DFT results

r2SCAN+rVV10 run on Mn adatom on Ta(110) finished: distance to the closest Ta atom at the energetically most favorable site = 2.65 angstrom, height above the topmost atom of the clean surface at the most stable adsorption site = 2.00 angstrom, QTAIM (Bader) charge at the minimum-energy site = -0.01 e, size of the adatom's Hirshfeld spin moment at its lowest-energy binding site = 4.18 μB
vdW-DF2 run on hexafluorobutadiene adsorbed on bare NiSi(010), in the setting Pnma, whose b is the shortest axis, molecular adsorption, coverage 0.89 nm⁻² (remark: not checked against measurements; the thin slab distorts; the surface is metastable, as it has a lower form; at best metastable, as a reacted form is lower in r2SCAN+rVV10) finished: adsorption energy (negative if bound) = -1.73 eV
ωB97M-V//ωB97X-D3(BJ) run on gaseous FeCl2(CO)2⁻, anion of: dicarbonyldichloroiron finished: spin degeneracy of the electronic ground state = 4
ωB97M-V//ωB97X-D3(BJ) run on ion-pair process e⁻ + FeCl(CO) → [FeCl]⁻ + [CO]⁺ + e⁻ (gas phase) (remark: not checked against measurements) finished: thermochemical onset at 0 K = 14.01 eV
harmonic transition-state theory on RPBE//rev-vdW-DF2 run on reaction Rh(acac)(cod)* → Rh(cyclo[CCH2CH2CHCHCH2CH2CH])(acac)* + H* on Rh(211), acac: acetylacetonate, cod: 1,5-cyclooctadiene finished: decadic logarithm of the forward rate coefficient in s⁻¹ at 200 °C = 12.4, decadic logarithm of the forward rate coefficient in s⁻¹ at 300 °C = 12.6, decadic logarithm of the forward rate coefficient in s⁻¹ at 400 °C = 12.8, log10 of the reverse rate constant in s⁻¹ at 300 °C, per site at unit coverages = 5.2, log10 of the reactive uptake coefficient per gas-surface collision at T = 300 °C = -7.7
ωB97M-V//r2SCAN+rVV10 run on methyl-functionalized amorphous SiO2 (model of SiOCH) with 2.8 Si-CH3/nm² and 1.4 OH/nm², reaction C6H15Si* + H2 → C6H16Si + H* at a full inhibitor layer of butyl(dimethylamino)dimethylsilane (bound by SiMe2(nBu)(NMe2) + H* → SiC6H15* + C2H7N; 0.7 per nm²), 1.45 nm² supercell (remark: r2SCAN+rVV10 missed its lab check on layers' densities and losses; one patch of a glass that a learned potential made; the slab may have a lower form) finished: transition-state energy relative to the adsorbed state = 2.71 eV, transition-state level, with the zero of energy at the separated reactants = 2.67 eV, reaction energy from the separated reactants to the adsorbed products = 1.08 eV, energy of the separated products relative to the separated reactants = 1.73 eV, byproduct desorption energy, E_des = 0.65 eV
ωB97M-V/SMD//B3LYP-D4 run on aqueous reaction Si(NH2)2NH(SiH2NH) (ring cluster model of silicon nitride) + HF with Si–N cleavage at Si(NH2)2-NH, plus 3 explicit H2O, etchant conc. 1 M, proceeding associatively (remark: this method missed its lab check; probably overstates the barrier, as another protonated group would leave first; ωB97M-V's Si-N barriers are far below those from measured etch rates) finished: in vacuo electronic energy contribution to the free energy of activation at 25 °C = -50.4 kJ/mol, continuum solvation contribution to the Gibbs energy of activation at 25 °C = 81.0 kJ/mol, zero-point correction to the Gibbs free energy barrier at 25 °C = -12.3 kJ/mol, thermal enthalpy part of the Gibbs energy barrier at 25 °C = -1.8 kJ/mol, −TΔS‡ at 25 °C = 4.3 kJ/mol
r2SCAN ΔSCF on r2SCAN+rVV10 geometries run on bare AlN(10-10), C atom (in CH3; bonded to 3 H, and to Al of the surface) of reacted SiMe3(NMe2) (split into C4H12NSi (on Al and N) and CH3 (on Al)), coverage 1.08 per nm² (remark: its lab check passed, but had no case like this; other products may be lower) finished: C 1s core-electron binding energy (CEBE) from the adsorbate-free substrate's vacuum level on a scale anchored to one measured line = 288.02 eV
HSE06 on r2SCAN geometries run on amorphous In-Ga-Zn oxide (In:Ga:Zn = 4:1:1), O atom (bonded to 4 In; 2.90 Å from the defect) at an O vacancy (charge 0; the missing O was bonded to 3 In and 1 Zn; nearest metals Zn at 1.9 Å, In at 2.0 Å, In at 2.1 Å, In at 2.3 Å and In at 3.7 Å) (remark: such values missed their lab check; a learned potential made the glass; it may ionize in a larger cell) finished: NQCC C_Q for ¹⁷O = 1.12 MHz
transition-state theory on optB88-vdW//r2SCAN+rVV10 run on bare (110) face of molybdenum, tetrakis(dimethylamido)hafnium adsorbed on a full inhibitor layer of bis(dimethylamino)dimethylsilane (bound by SiMe2(NMe2)2 → SiC6H17N2* + ½ H2; 2.0 per nm²), A = 1.54 nm², P = 10 Pa (remark: not checked against measurements; with estimated vibrations) finished: log10 of the equilibrium fractional coverage of the molecular (non-dissociated) precursor state at 250 °C, ignoring its reactions = -7.8
r2SCAN+rVV10 run on clean Ge-terminated Si(001)-(2×1), neutral P atom on Si's site, 2.36 nm² surface cell finished: average bond distance ⟨r⟩ to the surrounding host atoms for P in the second atomic plane = 2.36 angstrom, mean length of the P atom's bonds to the host (in the third atomic layer (between the dimer rows)) = 2.35 Å, mean length of the P atom's bonds to the host (in the third atomic layer (under a dimer row)) = 2.31 Å, mean length of the P atom's bonds to the host (in the fourth atomic layer (between the dimer rows)) = 2.36 Å, mean length of the P atom's bonds to the host (in the fourth atomic layer (under a dimer row)) = 2.33 Å, mean bond length ⟨d(P–host)⟩ for P at a site in the 6th atomic layer = 2.34 angstrom
rev-vdW-DF2 run on pseudomorphic Pt film on Au(111) (remark: the same calculation in r2SCAN+rVV10 missed its lab check on wetting; the program warned about an electronic state) finished: energy released per atom on forming the first monolayer from free gas-phase atoms (positive if exothermic) = 5.44 eV
ωB97M-V with measured sublimation enthalpies and rev-vdW-DF2's formation energy of the solid run on reaction 3 Rh(CH2CHCH2)(CO)2(g) + 8 SiH2I2(g) → Rh3Si4(s) + 4 SiI4(g) + 3 CH3CHCH2(g) + 6 CO(g) + 13/2 H2(g) (remark: this method missed its lab check) finished: reaction enthalpy at 298 K = -6.64 eV
r2SCAN run on In2O3 (amorphous), In atom (bonded to 5 O; 3.80 Å from the defect) at interstitial H (charge +1; as a hydroxyl; nearest metals In at 2.7 Å, In at 2.7 Å, In at 2.8 Å, In at 3.1 Å and In at 3.3 Å) (remark: not checked against measurements; a learned potential made the glass; includes a lasting rearrangement of the glass; without the cell's charged background, about 0.2 eV higher per unit of positive charge; with the core hole its sign may differ) finished: In 1s binding energy shift in the initial-state approximation, relative to the In mean in the pristine film = -0.36 eV, In 1s binding energy shift without final-state effects, relative to the same atom in the absence of the defect = 0.16 eV
HSE06 + Boltzmann transport with a constant mean free path run on TaRh2 in Pnma, r2SCAN structure, axes b < a < c (remark: the same calculation in r2SCAN missed its lab check) finished: nH(295 K) from the magnitude of the mean Hall coefficient = 0.704 ×10²² cm⁻³, μ_Hall/ℓ (T = 295 K, MFP ℓ in nm) = 3.31 cm²/Vs
r2SCAN+rVV10//rev-vdW-DF2 run on the reaction Ta(NH)I* → Ta(HI)N* on N-terminated ε-TaN(10-11) (remark: this method puts whole depositions too far uphill) finished: reaction energy E_rxn, non-interacting separate adsorbates = 2.31 eV